chalcopyrite magnesium silicon nitride [I-42d, #122]; AFQMC on cohesion (against r2SCAN); correction by AFQMC to the cohesive energy: 0.00 eV per atom
orthorhombic Ta3BC2 [Cmcm, #63]; DFT (r2SCAN); net moment: 0.00 μB/atom
rhombohedral magnesium nickel oxide MgNi4O8 [R-3m, #166]; r2SCAN+U; theoretical band gap: 0.78 eV
Ti15TaN16S8 [P3m1]; DFT (r2SCAN); theoretical band gap: 0.00 eV
tetragonal vanadium cobalt carbide V2CoC2 [I4/mmm, #139]; DFT (r2SCAN); energy of formation: -0.40 eV/atom
hexagonal zirconium ruthenium phosphide ZrRuP2 [P6_3/mmc, #194]; r2SCAN+rVV10; net moment: 0.00 μB/atom
orthorhombic sodium calcium antimonide NaCaSb [Pnma, #62]; DFT (r2SCAN); shear modulus: 23 GPa; Young's modulus: 56 GPa
CuCr3TeS4 [Pna21]; DFT (r2SCAN); energy of formation: -0.75 eV/atom
MnFe2Sb3 [P63/mcm]; DFT (r2SCAN); net moment: 0.57 μB/atom
monoclinic yttrium manganese oxide Y3MnO6 [P2/c, #13]; r2SCAN+U; energy of formation: -3.45 eV/atom
triclinic copper magnesium molybdenum nitride CuMgMo2N3 [P1, #1]; DFT (r2SCAN); volume: 10.3 Å³/atom
MgCoCuSn [F-43m]; DFT (r2SCAN); volume: 15.3 Å³/atom
orthorhombic sodium platinum zirconium oxide Na2PtZrO5 [Pnma, #62]; DFT (r2SCAN); theoretical least direct gap: 2.05 eV
LiCa3Ni2N3 [Cccm]; DFT (r2SCAN) (remark: the magnetic order is undecided); largest atomic moment: 0.72 μB; magnetisation: 0.17 T; lead of parallel spins over the best other order: 0.6 meV per magnetic atom
cubic intermetallic Ti6IrCu [F4_132, #210]; DFT (r2SCAN); volume: 15.6 Å³/atom
triclinic barium lutetium oxide Ba2LuO5 [P-1, #2]; DFT (r2SCAN) (remark: the magnetic order is undecided); largest atomic moment: 0.27 μB; magnetisation: 0.04 T; size of the spin polarisation at Fermi level: 70 %; lead of parallel spins over the best other order: 0.0 meV per magnetic atom